Relaxed structures from a DFT study of O on Sb's site at the Al core of the 90° Shockley partial in AlSb (F-43m)

They can include metastable forms and reference structures, such as a clean host or a free molecule. Learned potentials proposed many of the starting structures, and made any amorphous part.

The defect in the dipole's cell (Al288OSb287, charge +2, net moment 1 μB), relaxed in r2SCAN:
576
Lattice="21.3824 -21.4636 0.0156 23.9224 21.4636 -0.0279 0 0 17.4789" pbc="T T T"
Sb 22.252 -18.332 0.017
Al 24.75 -17.428 0.022
Sb 24.639 -14.754 0.014
Sb 17.074 -14.736 0.022
Al 19.603 -13.843 0.019
Al 27.13 -13.827 0.013
Sb 11.958 -11.16 0.039
Sb 19.564 -11.16 0.017
Sb 27.097 -11.164 0.007
Al 22.092 -10.276 0.011
Al 14.484 -10.215 0.036
Sb 22.125 -7.595 0.01
Sb 29.626 -7.636 0.002
Sb 14.505 -7.5 0.045
Al 32.131 -6.757 0.021
Al 9.365 -6.677 0.033
Al 17.075 -6.672 0.024
Al 24.651 -6.703 0.004
Sb 32.19 -4.08 0.022
Sb 9.267 -3.998 0.038
Sb 17.199 -3.987 0.029
Sb 24.777 -4.021 0
Al 4.163 -3.122 0.023
Al 19.776 -3.117 0.013
Sb 20.131 -0.452 0.01
Al 8.582 0.449 0.036
Al 1.218 0.459 0.023
Al 22.676 0.471 -0.006
Al 15.228 0.78 0.049
Sb 23.039 3.131 -0.009
Sb 38.591 3.095 0.019
Al 25.579 4.043 -0.005
Al 41.116 4.047 -0.002
Sb 25.697 6.717 0
Sb 33.331 6.658 0.042
Sb 18.235 6.79 -0.006
Al 28.233 7.604 0.009
Al 35.875 7.589 0.013
Al 20.738 7.65 -0.007
Sb 20.74 10.309 0.003
Sb 28.269 10.285 0.007
Al 15.723 11.134 0.024
Al 23.244 11.203 -0.003
Al 30.801 11.176 0.024
Sb 23.19 13.875 -0.004
Sb 30.766 13.862 0.009
Al 18.184 14.682 -0.009
Al 25.699 14.766 -0.004
Sb 25.574 17.44 -0.014
Al 20.544 18.322 -0.015
Sb 3.767 -0.456 0.083
Al 33.307 3.953 0.093
Sb 15.692 13.79 0.073
Al 34.71 -3.278 0.216
Al 12.742 1.059 0.483
Sb 35.243 -0.667 0.736
Sb 37.888 -0.66 1.935
Sb 31.335 -0.503 2.127
Al 26.472 0.466 2.104
Sb 11.994 3.079 2.08
Al 14.402 4.173 2.087
Al 9.493 7.59 2.136
Sb 18.491 -18.314 2.2
Al 21.005 -17.413 2.204
Sb 20.876 -14.74 2.2
Sb 28.378 -14.745 2.179
Al 15.755 -13.878 2.206
Al 23.389 -13.851 2.196
Sb 15.748 -11.172 2.204
Sb 23.346 -11.176 2.192
Sb 30.842 -11.216 2.175
Al 33.348 -10.36 2.18
Al 18.29 -10.273 2.204
Al 25.856 -10.28 2.191
Al 10.697 -10.219 2.227
Sb 33.335 -7.714 2.187
Sb 18.329 -7.581 2.209
Sb 25.881 -7.608 2.187
Sb 10.699 -7.498 2.225
Al 20.875 -6.702 2.197
Al 28.397 -6.734 2.182
Al 13.217 -6.488 2.203
Sb 28.491 -4.055 2.178
Sb 5.475 -4.005 2.216
Sb 21.007 -4.018 2.2
Sb 13.228 -3.722 2.19
Al 38.255 -3.303 2.193
Al 31 -3.18 2.2
Al 15.892 -3.068 2.185
Al 23.555 -3.114 2.183
Sb 16.359 -0.404 2.175
Sb 23.905 -0.446 2.162
Al 5.071 0.457 2.243
Al 18.946 0.485 2.197
Al 42.796 0.483 2.16
Sb 4.62 3.115 2.186
Sb 19.311 3.144 2.178
Sb 26.843 3.129 2.169
Al 37.186 3.901 2.2
Al 21.833 4.041 2.181
Al 29.423 4.004 2.181
Al 7.087 4.058 2.159
Sb 37.136 6.622 2.188
Sb 21.938 6.715 2.182
Sb 29.512 6.693 2.188
Sb 14.462 6.807 2.17
Al 16.978 7.63 2.178
Al 24.454 7.621 2.185
Al 32.067 7.572 2.236
Sb 16.978 10.28 2.204
Sb 24.487 10.298 2.186
Sb 32.095 10.282 2.21
Al 19.478 11.175 2.188
Al 27.008 11.195 2.19
Sb 19.43 13.84 2.191
Sb 26.974 13.875 2.186
Al 21.923 14.75 2.183
Al 29.496 14.778 2.196
Sb 21.798 17.423 2.172
Al 24.286 18.335 2.171
Sb 23.938 21.008 2.18
Al 35.828 -6.857 2.301
Al 8 -3.074 2.264
Sb 34.537 3.039 2.327
Sb 35.79 -4.206 2.428
Sb 7.659 -0.404 2.367
Al 33.784 0.459 2.658
Al 38.901 0.462 4.238
Sb 27.584 -0.461 4.328
Sb 41.487 -0.456 4.279
Al 30.091 0.462 4.256
Sb 15.615 3.33 4.317
Al 10.785 4.023 4.337
Al 41.11 4.038 4.349
Sb 10.756 6.692 4.298
Al 20.543 18.34 4.35
Sb 22.264 -18.33 4.387
Al 24.763 -17.429 4.384
Sb 24.636 -14.76 4.379
Sb 17.069 -14.746 4.383
Al 19.6 -13.853 4.383
Al 27.135 -13.87 4.371
Sb 11.959 -11.179 4.4
Sb 19.566 -11.172 4.381
Sb 27.082 -11.206 4.37
Al 22.093 -10.285 4.377
Al 29.589 -10.347 4.358
Al 14.482 -10.221 4.375
Sb 29.578 -7.691 4.366
Sb 22.129 -7.606 4.374
Sb 14.496 -7.503 4.362
Al 32.093 -6.897 4.372
Al 17.06 -6.653 4.385
Al 24.651 -6.707 4.369
Al 9.435 -6.54 4.413
Sb 32.086 -4.261 4.361
Sb 39.479 -4.098 4.407
Sb 17.156 -3.954 4.387
Sb 24.774 -4.03 4.363
Sb 9.459 -3.814 4.424
Al 4.143 -3.133 4.392
Al 19.751 -3.107 4.376
Al 27.299 -3.135 4.36
Sb 3.796 -0.459 4.394
Sb 20.1 -0.437 4.407
Al 1.262 0.468 4.368
Al 22.685 0.467 4.365
Al 15.682 0.728 4.43
Sb 23.048 3.13 4.364
Sb 30.668 3.093 4.393
Sb 38.566 3.121 4.366
Sb 8.289 3.192 4.361
Al 25.591 4.038 4.357
Al 18.157 4.11 4.359
Sb 33.325 6.644 4.447
Sb 25.71 6.719 4.364
Sb 18.203 6.759 4.371
Al 13.22 7.643 4.356
Al 20.715 7.625 4.366
Al 28.247 7.617 4.368
Al 35.874 7.569 4.381
Sb 13.209 10.287 4.367
Sb 20.726 10.287 4.37
Sb 28.292 10.307 4.371
Al 15.728 11.112 4.399
Al 23.231 11.19 4.371
Al 30.827 11.224 4.385
Sb 15.709 13.759 4.445
Sb 23.181 13.862 4.368
Sb 30.829 13.93 4.377
Al 18.183 14.697 4.386
Al 25.689 14.756 4.368
Sb 25.559 17.43 4.358
Al 12.062 -2.754 4.477
Al 33.293 3.937 4.512
Al 34.505 -3.304 4.606
Al 8.871 0.591 4.59
O 12.192 -1.063 4.753
Sb 34.001 -0.682 5.143
Al 11.258 0.139 5.558
Sb 31.343 -0.675 6.308
Sb 12 2.851 6.376
Sb 30.845 -11.217 6.537
Sb 21.014 -4.022 6.546
Al 30.952 -3.307 6.535
Al 23.561 -3.118 6.548
Sb 23.905 -0.452 6.542
Sb 37.895 -0.508 6.473
Al 26.441 0.48 6.53
Al 42.771 0.469 6.469
Al 21.815 4.029 6.547
Al 14.346 4.07 6.527
Sb 14.435 6.727 6.53
Al 9.507 7.584 6.488
Sb 21.799 17.431 6.538
Al 24.29 18.343 6.542
Sb 23.95 21.02 6.512
Sb 18.468 -18.325 6.565
Al 20.99 -17.426 6.569
Sb 20.864 -14.751 6.57
Sb 28.382 -14.737 6.561
Al 23.38 -13.864 6.565
Al 15.799 -13.833 6.568
Sb 23.335 -11.189 6.564
Sb 15.767 -11.142 6.555
Al 18.306 -10.262 6.562
Al 25.845 -10.297 6.552
Al 33.341 -10.334 6.569
Al 10.692 -10.243 6.586
Sb 33.331 -7.684 6.581
Sb 18.341 -7.577 6.554
Sb 25.862 -7.629 6.555
Sb 10.698 -7.531 6.584
Al 28.378 -6.776 6.554
Al 35.836 -6.849 6.639
Al 20.884 -6.701 6.555
Al 13.246 -6.619 6.575
Sb 28.441 -4.109 6.552
Sb 5.452 -4.026 6.575
Sb 13.287 -3.921 6.582
Al 38.215 -3.189 6.568
Al 7.966 -3.085 6.57
Al 15.882 -3.095 6.595
Sb 7.463 -0.438 6.633
Al 4.945 0.464 6.604
Al 18.839 0.474 6.595
Sb 4.619 3.131 6.557
Sb 19.282 3.127 6.552
Sb 26.822 3.14 6.551
Al 29.385 4.032 6.552
Al 37.281 4.023 6.586
Al 7.095 4.067 6.557
Sb 21.93 6.705 6.551
Sb 29.496 6.713 6.562
Sb 37.194 6.708 6.564
Al 16.946 7.593 6.562
Al 24.451 7.608 6.55
Al 32.046 7.595 6.604
Sb 16.965 10.251 6.584
Sb 24.484 10.286 6.554
Sb 32.083 10.293 6.577
Al 19.47 11.145 6.557
Al 27.006 11.181 6.556
Sb 19.438 13.808 6.557
Sb 26.966 13.861 6.552
Al 21.92 14.753 6.551
Al 29.488 14.76 6.556
Sb 35.801 -4.197 6.718
Sb 16.174 -0.397 6.744
Sb 34.743 3.091 6.701
Al 35.466 0.503 7.023
Sb 11.221 -0.479 8.32
Al 10.828 3.991 8.539
Sb 27.755 -0.46 8.648
Al 30.351 0.456 8.609
Al 39.146 0.452 8.606
Sb 10.747 6.665 8.647
Sb 24.642 -14.753 8.749
Al 27.133 -13.827 8.731
Sb 27.097 -11.164 8.737
Al 22.09 -10.277 8.748
Al 29.615 -10.311 8.723
Sb 14.535 -7.576 8.732
Sb 22.124 -7.597 8.746
Sb 29.625 -7.639 8.739
Al 17.085 -6.693 8.746
Al 24.65 -6.705 8.741
Sb 39.471 -4.124 8.726
Sb 17.212 -4.007 8.736
Sb 24.777 -4.023 8.736
Al 11.826 -3.085 8.704
Al 19.783 -3.13 8.737
Al 27.307 -3.123 8.731
Sb 20.14 -0.464 8.718
Sb 41.651 -0.462 8.688
Al 22.682 0.468 8.71
Sb 8.336 3.134 8.722
Sb 23.037 3.129 8.733
Sb 30.701 3.112 8.709
Sb 15.611 3.286 8.722
Al 25.578 4.042 8.735
Al 41.114 4.048 8.736
Al 18.128 4.09 8.736
Sb 18.202 6.741 8.743
Sb 25.696 6.717 8.741
Al 13.216 7.611 8.712
Al 20.709 7.623 8.737
Al 28.233 7.604 8.749
Sb 13.213 10.257 8.724
Sb 20.727 10.287 8.745
Sb 28.269 10.286 8.747
Al 23.233 11.192 8.738
Sb 23.187 13.867 8.736
Sb 30.772 13.867 8.75
Al 18.181 14.679 8.732
Al 25.697 14.764 8.737
Sb 25.575 17.44 8.73
Al 20.542 18.32 8.726
Sb 22.259 -18.33 8.755
Al 24.759 -17.427 8.755
Sb 17.071 -14.736 8.759
Al 19.601 -13.843 8.757
Sb 11.957 -11.175 8.774
Sb 19.562 -11.161 8.753
Al 14.497 -10.269 8.752
Al 32.13 -6.758 8.758
Al 9.374 -6.674 8.772
Sb 32.188 -4.081 8.76
Sb 9.278 -3.987 8.772
Al 4.165 -3.12 8.768
Sb 3.796 -0.45 8.813
Al 1.236 0.462 8.756
Al 8.697 0.471 8.802
Sb 38.59 3.094 8.757
Al 33.307 3.948 8.832
Sb 33.329 6.652 8.781
Al 35.873 7.579 8.75
Al 15.717 11.127 8.768
Al 30.802 11.178 8.764
Sb 15.689 13.783 8.814
Al 34.708 -3.278 8.955
Al 15.079 0.707 8.99
Sb 35.24 -0.667 9.475
Al 12.656 0.643 10.262
Sb 37.885 -0.659 10.675
Sb 13.319 -3.937 10.826
Al 26.475 0.463 10.836
Sb 11.939 3.164 10.807
Al 9.504 7.574 10.837
Sb 18.491 -18.309 10.939
Al 21.006 -17.409 10.94
Sb 20.875 -14.736 10.939
Sb 28.375 -14.719 10.905
Al 15.757 -13.885 10.948
Al 23.389 -13.849 10.932
Sb 15.75 -11.182 10.947
Sb 23.344 -11.174 10.931
Sb 30.845 -11.227 10.897
Al 33.345 -10.356 10.917
Al 18.29 -10.278 10.942
Al 25.855 -10.281 10.926
Sb 33.333 -7.711 10.925
Sb 18.33 -7.586 10.944
Sb 25.879 -7.608 10.925
Al 20.875 -6.705 10.933
Al 28.395 -6.737 10.919
Al 13.258 -6.638 10.892
Sb 28.488 -4.057 10.918
Sb 21.009 -4.022 10.932
Al 38.252 -3.301 10.932
Al 30.997 -3.181 10.939
Al 15.942 -3.096 10.906
Al 23.556 -3.117 10.918
Sb 16.48 -0.452 10.946
Sb 31.331 -0.504 10.867
Sb 23.911 -0.449 10.883
Al 19.003 0.471 10.919
Al 42.792 0.486 10.891
Sb 4.627 3.122 10.921
Sb 19.299 3.132 10.916
Sb 26.846 3.126 10.905
Al 37.185 3.899 10.94
Al 21.818 4.039 10.917
Al 29.424 4 10.919
Al 7.084 4.093 10.878
Al 14.383 4.162 10.898
Sb 37.136 6.618 10.928
Sb 21.933 6.71 10.921
Sb 29.51 6.689 10.926
Sb 14.453 6.798 10.917
Al 16.968 7.617 10.928
Al 24.45 7.62 10.924
Sb 16.975 10.269 10.945
Sb 24.486 10.297 10.925
Sb 32.091 10.27 10.948
Al 19.473 11.167 10.929
Al 27.008 11.197 10.929
Sb 19.428 13.834 10.93
Sb 26.978 13.879 10.925
Al 21.92 14.747 10.922
Al 29.502 14.784 10.936
Sb 21.795 17.42 10.911
Al 24.283 18.335 10.91
Sb 23.932 21.008 10.902
Al 10.693 -10.241 10.964
Sb 10.7 -7.527 10.958
Al 35.827 -6.856 11.039
Sb 5.489 -3.995 10.959
Al 8.017 -3.055 10.991
Al 5.093 0.466 10.976
Al 32.065 7.563 10.975
Sb 7.7 -0.379 11.113
Sb 34.536 3.036 11.067
Sb 35.788 -4.205 11.168
Al 33.78 0.458 11.399
Sb 12.814 -0.456 12.734
Sb 41.489 -0.453 13.015
Al 30.084 0.46 12.997
Al 38.902 0.464 12.977
Sb 15.574 3.136 13.045
Al 10.746 4.1 13.043
Sb 10.74 6.752 13.041
Sb 22.263 -18.326 13.122
Al 24.764 -17.424 13.122
Sb 24.636 -14.757 13.116
Sb 17.067 -14.739 13.132
Al 27.134 -13.862 13.108
Al 19.6 -13.848 13.124
Sb 11.96 -11.185 13.141
Sb 19.562 -11.167 13.126
Sb 27.081 -11.2 13.108
Al 29.593 -10.355 13.087
Al 22.091 -10.282 13.118
Al 14.488 -10.237 13.127
Sb 29.578 -7.697 13.101
Sb 22.124 -7.602 13.118
Sb 14.507 -7.528 13.115
Al 32.091 -6.895 13.11
Al 17.069 -6.666 13.127
Al 24.648 -6.707 13.111
Al 9.446 -6.554 13.147
Sb 32.083 -4.26 13.101
Sb 39.479 -4.095 13.145
Sb 17.172 -3.972 13.13
Sb 24.768 -4.029 13.106
Al 4.141 -3.131 13.129
Al 19.762 -3.111 13.114
Al 27.295 -3.137 13.1
Al 12.144 -3.048 13.055
Sb 3.769 -0.46 13.099
Sb 27.576 -0.461 13.069
Sb 20.154 -0.447 13.132
Al 1.244 0.469 13.088
Al 15.29 0.464 13.128
Al 22.716 0.464 13.096
Sb 23.057 3.129 13.092
Sb 30.667 3.091 13.132
Sb 38.567 3.123 13.106
Sb 8.243 3.269 13.105
Al 18.079 4.035 13.097
Al 25.596 4.039 13.09
Al 41.11 4.044 13.091
Sb 18.181 6.701 13.108
Sb 25.712 6.72 13.1
Al 20.691 7.598 13.105
Al 28.249 7.618 13.106
Al 35.874 7.565 13.122
Al 13.219 7.661 13.095
Sb 13.21 10.302 13.106
Sb 20.717 10.266 13.108
Sb 28.294 10.308 13.109
Al 15.73 11.119 13.137
Al 23.222 11.179 13.11
Al 30.83 11.222 13.123
Sb 23.177 13.854 13.106
Sb 30.834 13.929 13.114
Al 18.184 14.7 13.124
Al 25.686 14.752 13.106
Sb 25.558 17.426 13.096
Al 20.543 18.342 13.088
Sb 9.468 -3.816 13.153
Sb 33.325 6.641 13.187
Sb 15.711 13.765 13.183
Al 34.503 -3.302 13.345
Al 33.293 3.934 13.253
Al 8.761 0.674 13.385
Sb 33.998 -0.681 13.885
Al 11.121 0.627 14.446
Sb 31.34 -0.675 15.049
Sb 37.899 -0.505 15.213
Al 42.772 0.47 15.206
Sb 11.954 3.109 15.218
Al 14.425 4.083 15.227
Al 9.49 7.607 15.239
Sb 23.95 21.021 15.245
Sb 18.469 -18.324 15.304
Al 20.991 -17.425 15.308
Sb 20.866 -14.749 15.31
Sb 28.368 -14.714 15.312
Al 23.383 -13.863 15.306
Al 15.797 -13.82 15.321
Sb 23.336 -11.187 15.304
Sb 30.84 -11.198 15.282
Sb 15.761 -11.124 15.322
Al 18.304 -10.255 15.311
Al 25.847 -10.298 15.296
Al 33.341 -10.325 15.309
Al 10.696 -10.238 15.324
Sb 33.331 -7.677 15.321
Sb 18.334 -7.569 15.311
Sb 25.862 -7.629 15.297
Sb 10.705 -7.524 15.327
Al 28.38 -6.78 15.291
Al 20.88 -6.696 15.303
Al 13.255 -6.604 15.318
Sb 28.44 -4.112 15.292
Sb 5.458 -4.031 15.307
Sb 21.008 -4.016 15.298
Sb 13.315 -3.892 15.327
Al 30.951 -3.307 15.276
Al 38.217 -3.186 15.307
Al 7.968 -3.07 15.315
Al 15.931 -3.061 15.341
Al 23.557 -3.116 15.293
Sb 23.899 -0.448 15.297
Al 4.862 0.457 15.329
Al 18.912 0.471 15.315
Al 26.437 0.48 15.276
Sb 4.603 3.132 15.301
Sb 19.309 3.128 15.272
Sb 26.821 3.14 15.289
Al 21.829 4.033 15.274
Al 29.385 4.033 15.29
Al 37.283 4.026 15.327
Al 7.067 4.097 15.318
Sb 14.446 6.739 15.258
Sb 21.937 6.708 15.285
Sb 29.497 6.714 15.3
Sb 37.195 6.712 15.307
Al 16.956 7.603 15.289
Al 24.455 7.61 15.285
Al 32.047 7.597 15.342
Sb 16.971 10.259 15.318
Sb 24.485 10.287 15.291
Sb 32.086 10.295 15.316
Al 19.475 11.149 15.293
Al 27.007 11.181 15.293
Sb 19.44 13.812 15.294
Sb 26.966 13.86 15.289
Al 21.922 14.755 15.288
Al 29.488 14.757 15.292
Sb 21.799 17.432 15.275
Al 24.29 18.344 15.278
Al 35.837 -6.844 15.377
Sb 7.346 -0.445 15.356
Sb 16.34 -0.396 15.396
Sb 34.744 3.092 15.442
Sb 35.802 -4.193 15.457
Al 35.468 0.504 15.763
Sb 11 -0.537 16.909
Al 39.151 0.452 17.347
Al 11.798 -3.064 17.423
Sb 27.752 -0.459 17.393
Sb 41.658 -0.46 17.43
Al 30.349 0.458 17.35
Sb 30.7 3.115 17.449
Sb 15.726 3.362 17.427
Al 10.773 4.089 17.406
Sb 10.736 6.739 17.422
Al 13.229 7.622 17.444
Al 29.613 -10.307 17.473
Sb 39.473 -4.121 17.464
Al 27.308 -3.123 17.471
Sb 8.32 3.131 17.465
Al 18.217 4.152 17.458
Sb 13.218 10.266 17.46
